DFT results

crystal & system & functional & remark & result \\
\hline
water-induced rupture of the Ge–Ge bond in the model germanium cluster GeH2(GeH3)-GeH3 with the aid of HF in aqueous medium & 3 additional explicit water molecules, 1 M etchant, direct pathway without adduct formation & PBE0-D3(BJ)/SMD//B3LYP-D4 & this method missed its lab check & free energy of the pre-reaction complex with respect to the isolated reactants at 25 °C 25.7 kJ/mol; Gibbs energy of the transition state relative to the separated reactants (Ge-O forms, Ge-Ge breaks and H transfer, 25 °C) 169.7 kJ/mol; Gibbs free energy change from the separated reactants to the product complex at 25 °C 51.4 kJ/mol \\
aqueous cleavage of the Si-Si bond of Si(OSiH3)3-SiH3 (a cluster model of silicon under its native oxide) by water & pure water, 3 explicit water molecules added, via the associative pathway & PBE0-D3(BJ)/SMD//B3LYP-D4 & this method missed its lab check & free energy of the pre-reaction complex with respect to the isolated reactants at 25 °C 29.0 kJ/mol; free energy of TS1 with respect to the isolated reactants at 25 °C (Si–O formation with 2 H transfers) 90.6 kJ/mol; ΔG of the first intermediate (adduct) vs. separated reactants at 25 °C 79.8 kJ/mol; ΔG‡(TS2, H transfer) measured from the separated reactants at 25 °C 82.4 kJ/mol; G_rel of intermediate 2 (adduct, 25 °C, reference: reactants at infinite separation) 78.7 kJ/mol; Gibbs energy of the third transition state relative to the separated reactants (Si-Si breaks and H transfer, 25 °C) 116.7 kJ/mol \\
the aqueous cleavage of the Zn-O bond of Zn(OH)(H2O)2-OSn(OH)3 (a cluster model of an oxide of In, Ga, Zn or Sn, such as IGZO or ITO) by H3PO4 & 3 further explicit waters, etchant at 1 mol/L, a path on which the metal first binds the new group & LC-ωPBE-D3(BJ)/SMD//B3LYP-D4 & this method missed its lab check; includes the metal's uptake of water; the metal may hold too few waters; forms with a further bridge, which can be much lower, were left out & free energy of the pre-reaction complex with respect to the isolated reactants at 25 °C -116.4 kJ/mol; ΔG_TS1 relative to the sum of the isolated reactants (Zn–O bond making, T = 25 °C) -105.1 kJ/mol; ΔG of the intermediate vs. separated reactants (bond intact, new ligand other than H2O on the metal, 25 °C) -114.9 kJ/mol; Gibbs free energy change ΔG on going from the separated reactants to the second TS (Zn–O scission) at 25 °C -105.5 kJ/mol; Gibbs free energy change from the separated reactants to the product complex at 25 °C -113.0 kJ/mol \\
the aqueous cleavage of the Si-Ge bond of Si(GeH3)(OH)2-GeH3 (a cluster model of SiGe) by HF2⁻ & 3 further explicit waters, etchant at 1 mol/L, associative path & r²SCAN-D4/SMD//B3LYP-D4 & this method missed its lab check & free energy of the pre-reaction complex with respect to the isolated reactants at 25 °C 5.9 kJ/mol; ΔG_TS1 relative to the sum of the isolated reactants (Si–F bond making, T = 25 °C) 47.6 kJ/mol; ΔG of the first intermediate (adduct) vs. separated reactants at 25 °C 26.8 kJ/mol; Gibbs free energy change ΔG on going from the separated reactants to the second TS (Si–Ge scission) at 25 °C 30.1 kJ/mol; free energy of intermediate 2, with the bond cleaved and a new group on the centre, relative to the isolated reactants at 25 °C 8.4 kJ/mol; free energy of the H-transfer transition state TS3 relative to the isolated reactants at 25 °C 16.0 kJ/mol \\
aqueous cleavage of the Si-Si bond of SiH2(OH)-SiH2CH3 (a cluster model of carbon-doped silicon) by OH⁻ & microsolvated by 3 extra waters, 1 mol/L etchant, associative route & ωB97M-V/C-PCM//B3LYP-D4 & this method missed its lab check & free energy of the pre-reaction complex with respect to the isolated reactants at 25 °C -11.5 kJ/mol; ΔG_TS1 relative to the sum of the isolated reactants (Si–O bond making, T = 25 °C) 37.2 kJ/mol; free energy ΔG of the reaction intermediate referenced to infinitely separated reactants (adduct, 25 °C) 12.4 kJ/mol; ΔG‡ measured from the separated reactants at 25 °C (TS2: Si–Si scission and H transfer) 36.1 kJ/mol; Gibbs free energy change from the separated reactants to the product complex at 25 °C -117.7 kJ/mol \\
aqueous Si(OH)F2-F + H2O reaction (Si–F cleavage assisted by HF) & microsolvated by 3 extra waters, 1 mol/L etchant, associative route & r²SCAN-D4/SMD//B3LYP-D4 & this method missed its lab check & free energy of the pre-reaction complex with respect to the isolated reactants at 25 °C 19.7 kJ/mol; ΔG of the first intermediate (adduct) vs. separated reactants at 25 °C 8.1 kJ/mol; G_rel of intermediate 2 (adduct, 25 °C, reference: reactants at infinite separation) 4.1 kJ/mol; relative Gibbs energy of transition state 3 (Si-F cleavage and 3 H transfers, separated reactants = 0, 25 °C) 34.1 kJ/mol; Gibbs free energy change from the separated reactants to the product complex at 25 °C 14.7 kJ/mol \\
aqueous oxidation of the Ge-Ge bond of Ge(GeH3)(SiH3)(OH)-GeH3 (a cluster model of SiGe) by HO2⁻ & 3 additional explicit water molecules, 1 M etchant, single-step oxidation & LC-ωPBE-D3(BJ)/SMD//B3LYP-D4 & this method missed its lab check & free energy of the pre-reaction complex with respect to the isolated reactants at 25 °C 10.8 kJ/mol; Gibbs energy of the transition state relative to the separated reactants (2 Ge-O bonds form, Ge-Ge breaks, O-O breaks and H transfer, 25 °C) 108.1 kJ/mol; Gibbs free energy change from the separated reactants to the product complex at 25 °C -344.6 kJ/mol \\
the aqueous cleavage of the Si-N bond of Si(CH3)3-NHSiH3 (a cluster model of SiCN) by HF with H3O⁺ & 3 further explicit waters, etchant at 1 mol/L, its parts already together, direct path with no adduct & LC-ωPBE-D3(BJ)/SMD//B3LYP-D4 & this method missed its lab check & free energy of the pre-reaction complex with respect to the isolated reactants at 25 °C -9.1 kJ/mol; ΔG_TS vs. isolated reactants (Si–F formation + Si–N scission + H transfer, T = 25 °C) 21.7 kJ/mol; Gibbs free energy change from the separated reactants to the product complex at 25 °C -60.2 kJ/mol \\